- ferroelectric Pca2_1 HfO2(111) film sandwiched between Ru(0001) electrodes under short-circuit conditions, 6 cation planes thick, hcp Ru strained to fit the film, abrupt single-domain model, polarization counted from cubic fluorite, with 1/2 O added and 1/2 H added for each outermost cation at its top interface, polarized toward the top interface: r²SCAN+rVV10 (remark: not checked against measurements; includes any change in the interface's reconstruction) reaction energy for hydroxylating the stoichiometric interface from O2 and H2 at 0 K, uncorrected -3.28 eV per OH added